Computed values

orthorhombic RhSi (rhodium silicide) (#62), vacancy-assisted In migration, on Si's site, paired with a vacancy of Si, axes b < a < c by RPBE on r2SCAN geometries (remark: not checked against measurements; activation energies built on it missed their lab check) => migration barrier (along [010]) 1.26 eV, upper bound on the migration barrier (in all three dimensions) 2.32 eV, top of the highest hop in which the guest moves (above the lowest guest-vacancy pair) 0.57 eV
α-quartz germanium dioxide, interstitial K diffusion, path: the lowest for long-range travel along one line, charge +1 by HSE06 (remark: not checked against measurements) => migration barrier 0.13 eV, migration volume (positive if pressure raises the barrier) 2.5 Å³, slope of the migration barrier with tensile biaxial strain in the (001) plane -16 meV/%, slope of the migration barrier with tensile strain under uniaxial stress along [100] (minimum over orientations) -68 meV/%, slope of the migration barrier with tensile strain under uniaxial stress along [100] (maximum over orientations) 25 meV/%
cubic BAs (F-43m), Co migration by the interstitial mechanism, path: the lowest for long-range travel, charge +1 by HSE06 (remark: not checked against measurements) => migration barrier 2.02 eV, migration volume (positive if pressure raises the barrier) 3.8 Å³, slope of the migration barrier with tensile biaxial strain in the (001) plane (minimum over orientations) -61 meV/%, slope of the migration barrier with tensile biaxial strain in the (001) plane (maximum over orientations) -45 meV/%, slope of the migration barrier with tensile strain under uniaxial stress along [110] (minimum over orientations) -80 meV/%, slope of the migration barrier with tensile strain under uniaxial stress along [110] (maximum over orientations) 28 meV/%
cubic NiAl (nickel monoaluminide) (#221), vacancy-assisted K migration, on Al's site, paired with a vacancy of Al by optB86b-vdW on r2SCAN geometries (remark: not checked against measurements; activation energies built on it missed their lab check) => migration barrier (in all three dimensions) 2.32 eV, top of the highest hop in which the guest moves (above the lowest guest-vacancy pair) 2.32 eV
diffusion of the pair of substitutional Al and a vacancy on Si sites along the (211) twin boundary in C11b MoSi2 by RPBE (remark: not checked against measurements) => migration barrier (along [1-20]) 1.51 eV, migration barrier (along [21-5]) 1.51 eV, migration barrier in the easiest direction minus the bulk's 0.95 eV
hexagonal VN (vanadium nitride) (#187), interstitial Si diffusion by PBEsol on r2SCAN geometries (remark: not checked against measurements) => migration barrier (in all three dimensions) 2.52 eV, solution energy at the highest saddle (against bulk Si) 10.58 eV
trigonal Ta2C (tantalum hemicarbide) (#164), interstitial Cr diffusion by RPBE on r2SCAN geometries (remark: not checked against measurements) => migration barrier (within the (001) plane) 2.88 eV, upper bound on the migration barrier (in all three dimensions) 4.01 eV, solution energy at the highest saddle (against bulk Cr) 7.83 eV
cubic ZrN (zirconium nitride) (#225), interstitial Os diffusion by PBEsol on r2SCAN geometries (remark: not checked against measurements) => migration barrier (in all three dimensions) 0.56 eV, solution energy at the highest saddle (against bulk Os) 10.68 eV, energy of the true interstitial above the lowest form, where it takes a host atom's site 0.00 eV, migration barrier as a true interstitial, never resting on a host atom's site 0.56 eV
migration of the complex of substitutional Zr and a vacancy on Ru sites along the Σ3 (112) symmetric tilt grain boundary about [1-10] in CsCl-structured RuAl by GGA-PBEsol (remark: not checked against measurements; a path might leave an antisite behind) => migration barrier (along [1-10]) 2.77 eV, migration barrier (along [11-1]) 3.96 eV, migration barrier in the easiest direction minus the bulk's 0.23 eV, migration barrier in the easiest direction minus the bulk's, plus the segregation energy -0.98 eV
tetragonal CuAl2 (copper dialuminide) (#140), vacancy-assisted Co migration, starting from Co on Al's site and a vacancy of Al, whose lowest pair has Co moved to Cu's site by r²SCAN (remark: not checked against measurements; activation energies built on it missed their lab check) => migration barrier (in all three dimensions) 1.04 eV, top of the highest hop in which the guest moves (above the lowest guest-vacancy pair) 1.04 eV
cubic RhAl (rhodium aluminide) (#221), vacancy-assisted Ti migration, on Al's site, paired with a vacancy of Al by RPBE on r2SCAN geometries (remark: not checked against measurements; activation energies built on it missed their lab check) => migration barrier (in all three dimensions) 2.54 eV, top of the highest hop in which the guest moves (above the lowest guest-vacancy pair) 2.54 eV
hexagonal tantalum aluminum carbide (Ta2AlC) (#194), vacancy-assisted Ti migration, starting from Ti on Al's site and a vacancy of Al, whose lowest pair has Ti moved to Ta's site by RPBE on r2SCAN geometries (remark: not checked against measurements; activation energies built on it missed their lab check) => migration barrier (within the (001) plane) 1.29 eV, top of the highest hop in which the guest moves (above the lowest guest-vacancy pair) 1.29 eV
cubic PtAl2 (platinum dialuminide) (#225), vacancy-assisted Cd migration, on Al's site, paired with a vacancy of Al by r²SCAN (remark: not checked against measurements; activation energies built on it missed their lab check) => migration barrier (in all three dimensions) 1.00 eV, top of the highest hop in which the guest moves (above the lowest guest-vacancy pair) 0.56 eV